Calculated properties

| Compound | Space group | Functional | Remark | net spin moment [Bohr magnetons per atom] |
|---|---|---|---|---|
| TiCu4 | Pnma | r²SCAN | - | 0.00 |
| LaSm3Fe4O12 | Pm | r²SCAN+U | 4f moments left out | 0.00 |
| SrAu2Ge2 | I4/mmm | LDA | - | 0.00 |
| AlVMoO7 | Pnma | r²SCAN | - | 0.00 |
| La3Co2Al3 | Cmcm | r²SCAN | - | 0.26 |
| BaErAuSe3 | Cmcm | r²SCAN+rVV10 | 4f moments left out | 0.00 |
| Ca(SH)Br | P63mc | r²SCAN+rVV10 | - | 0.00 |
| Zn16Al15SbO16N16 | Cm | r²SCANh | - | 0.00 |